DFT results

orthorhombic hafnium oxide (Pca21), Si incorporated on the Hf sublattice neighboring an O-site vacancy, charge +1, spin 1/2, on the O site with 4 Hf at a mean 2.18 Å, about C1 symmetry, nucleus: Hf with 7 O at 2.06 to 2.24 Å, 3.77 Å from the atom with the most spin / r2SCAN on HSE06 geometries (remark: hardly checked against measurements for such a metal; the electron may be partly the host's own; the orbital term is left out, and may be large; the isotropic part lacks core polarization) / isotropic hyperfine coupling constant of ¹⁷⁷Hf: 13.2 MHz / dipolar ¹⁷⁷Hf hyperfine coupling constant T (A∥ = a_iso + 2T): 0.52 MHz